First-principles data

Formula & System & Functional & Remark & Result \\
\hline
the reaction CH3CH2I* → CH3CHI* + H* on Ir(111) precovered with 7.8 Cl per nm² & 1.03 nm² cell & harmonic transition-state theory on RPBE//rev-vdW-DF2 & the barrier may be too high, as the path starts above the reactants' lowest state; the layer rearranges into a higher form than its reference, and a lower one may exist; the search may have missed a lower arrangement of the layer; the reactant is unbound in this method, so this means little & log₁₀ of the forward rate constant kf (s⁻¹) at 200 °C -8.3; log₁₀ of the forward rate constant kf (s⁻¹) at 300 °C -4.7; log₁₀ of the forward rate constant kf (s⁻¹) at 400 °C -2.2 \\
the reaction N2O* → NO* + N* on Ru(0001) precovered with 1.3 dmbd per nm² & 1.59 nm² cell, dmbd: 2,3-dimethylbutadiene & harmonic transition-state theory on r2SCAN+rVV10//rev-vdW-DF2 & the same calculation in rev-vdW-DF2 missed its lab check on clean surfaces' barriers & log₁₀ of the forward rate constant kf (s⁻¹) at 200 °C 13.0; log₁₀ of the forward rate constant kf (s⁻¹) at 300 °C 13.0; log₁₀ of the forward rate constant kf (s⁻¹) at 400 °C 13.0; log10 of the backward rate constant in site⁻¹ s⁻¹ at 300 °C and unit coverages -7.5; common logarithm of the reaction probability per surface collision from the gas phase at 300 °C, layer blocking not included 0.0 \\